Simulation summary

PET-OMAD-S+D3(BJ) (machine-learned potential) predicts that RbCdSb (space group P4/nmm) has a V/N of 31 Å^3/atom.
GGA-PBEsol predicts that ordered Hf0.6Zr0.4O2 (space group I4/mmm, No. 139) has a ΔHf of -3.6 eV per atom.
GGA-PBEsol predicts that an atomically thin sheet of Hf3S4Se2 (isotropic in-plane strain of +0.75%) has a conduction band minimum below the vacuum level of 5.0 eV.
GGA-PBEsol predicts that SiSn (space group P3m1) has a ΔHf of 0.2 eV per atom.
GGA-PBE predicts that La2Mn2N3Cl3 (space group P-6m2, No. 187) has a V/N of 20 Å^3/atom.
GGA-PBE gives NbWTi2O8 (space group Imm2, No. 44) ([010] axis strained by +2%, remaining dimensions unchanged) a density of states within about 0.4 eV of the Fermi energy of 0.596 states/eV per atom, an energy relative to the unstrained structure of 5.521 meV/atom and a uniaxial stress σ (positive in tension) of 8.087 GPa.
GGA-PBE gives Cd4SSe2Te (space group Pm) (+0.75% uniaxial strain along [010]) (remark: doubtful: the gap is so narrow that the bands may be inverted) an electron effective mass of 0.06 m0.
PET-OMat-S (machine-learned potential) predicts that Mg3Ni3As4 (space group P-43m, No. 215) has a V/N of 19 Å^3/atom.